Calculations on monoclinic BaNi<sub>3</sub>Ge<sub>2</sub> (space group C2/m) with r2SCAN yield an average QTAIM atomic volume of Ba of 27.0 Å3, an average QTAIM atomic volume of Ni of 13.6 Å3 and an average QTAIM atomic volume of Ge of 20.6 Å3.